{"formula": "CuCrF5", "sg": "C2/m", "xc": "r²SCAN+U", "energy of formation [eV per atom]": -2.50}
{"formula": "monoclinic magnesium hafnium tantalum nitride (Mg3Hf2TaN6)", "sg": "C2/m, No. 12", "xc": "DFT (r2SCAN)", "energy of formation [eV per atom]": -1.52}
{"formula": "hexagonal potassium sodium antimonide (K2NaSb)", "sg": "P63/mmc, No. 194", "xc": "hybrid DFT (HSE06)", "computed least direct gap [eV]": 1.00, "computed band gap with spin-orbit coupling [eV]": 0.82, "computed least direct gap with spin-orbit coupling [eV]": 0.82}
{"formula": "RbIn2TaBr8", "sg": "P2/m", "xc": "r²SCAN+SOC", "r2SCAN gap with the coupling [eV]": 0.55}
{"formula": "Tb3Ru4Si12", "sg": "Cmce", "xc": "DFT (r2SCAN)", "electrons per atom (filled shells, Tb 5d)": 2.3, "band centre from the Fermi level (filled shells, Tb 5d) [eV]": -3.73, "electrons per atom (filled shells, Ru 4d)": 7.6, "band centre from the Fermi level (filled shells, Ru 4d) [eV]": -3.27, "electrons per atom (filled shells, Si 3p)": 2.7, "band centre from the Fermi level (filled shells, Si 3p) [eV]": -4.57}
{"formula": "tetragonal PdF2", "xc": "DFT (r2SCAN)", "field gradient Vzz (F) [×10²¹ V/m²]": -11.8, "field gradient's asymmetry (F)": 0.58}
{"formula": "triclinic Y2Ge2O7", "sg": "P-1, No. 2", "xc": "DFT (r2SCAN)", "energy of formation [eV per atom]": -2.82}
{"formula": "ZnCoTi(PO4)3", "sg": "R3c", "xc": "r²SCAN+U", "volume [Å³ per atom]": 11.9}
{"formula": "trigonal rubidium magnesium mercury chloride (Rb3MgHg2Cl9)", "sg": "P-3m1, No. 164", "xc": "r²SCAN+rVV10", "computed least direct gap [eV]": 1.43, "computed band gap with spin-orbit coupling [eV]": 1.22}
{"formula": "orthorhombic calcium copper sulfide (CaCu2S2)", "sg": "Pnma, No. 62", "xc": "DFT (r2SCAN)", "distance to the next valence band [eV]": 0.04}
{"formula": "cubic Y-Ni-Cu-Sn compound YNiCuSn", "sg": "F-43m, No. 216", "xc": "DFT (r2SCAN)", "plasma frequency [eV]": 3.83, "rms Fermi velocity [×10⁵ m/s]": 5.05, "resistivity times mean free path [×10⁻¹⁶ Ω m²]": 17.4}
{"formula": "orthorhombic V-Al-Sn compound V12AlSn3", "sg": "Pmmm, No. 47", "xc": "DFT (r2SCAN)", "mean Bader basin volume (V) [Å³]": 13.5, "mean Bader basin volume (Al) [Å³]": 15.8, "mean Bader basin volume (Sn) [Å³]": 23.1}
{"formula": "Gd2InGe2", "sg": "P4/mbm", "xc": "DFT (r2SCAN)", "colour CIELAB (L*)": 76, "colour CIELAB (a*)": -1, "colour CIELAB (b*)": 0.00, "colour CIELAB (C*)": 1}
{"formula": "rhombohedral NpOBr", "sg": "R-3m, No. 166", "xc": "r²SCAN+rVV10 shifted to the HSE06 gap", "refractive index at long wavelengths": 2.20, "electronic permittivity": 4.84, "refractive index at 589 nm": 2.44, "birefringence at long wavelengths": 0.135, "birefringence at 589 nm": 0.354, "onset of direct absorption at 1 per μm [eV]": 2.33}
{"formula": "trigonal lithium indium neptunium bromide (LiInNpBr6)", "sg": "P-31c, No. 163", "xc": "r²SCAN+rVV10", "mean electron mass [electron masses]": 15.00}
{"formula": "monoclinic Hf3TeBr7", "sg": "Cm, No. 8", "xc": "r²SCAN+rVV10", "electron mass (along b) [m_e]": 0.99, "electron mass (at 6° from [10−1]) [m_e]": 14}